Mg$_{5}$CuIn$_{4}$ in P4/mmm / DFT (r2SCAN) / electric field gradient V$_{zz}$ at Cu 2.03 ×10²¹ V/m² / EFG asymmetry (Cu) 0.00 / Cu quadrupolar coupling magnitude 10.8 MHz / highest NQR transition frequency for Cu 5.41 MHz
CsTl2PBr6 in R3m / hybrid DFT (HSE06) / calculated E$_{g}$ (direct) 3.15 eV / calculated band gap including spin-orbit coupling 2.73 eV / calculated minimum direct band gap with spin-orbit coupling 2.91 eV
BaPd$_{2}$PtAs$_{2}$ in I4/mmm / DFT (r2SCAN) / electric field gradient V$_{zz}$ at Ba 10.0 ×10²¹ V/m² / EFG asymmetry (Ba) 0.00 / Ba quadrupolar coupling magnitude 57.1 MHz / highest NQR transition frequency for Ba 28.6 MHz / electric field gradient V$_{zz}$ at As -8.18 ×10²¹ V/m² / EFG asymmetry (As) 0.00
CaY$_{2}$SnN in P4/mmm / DFT (r2SCAN) / DOS at E$_{F}$ with SOC 0.39 per eV per atom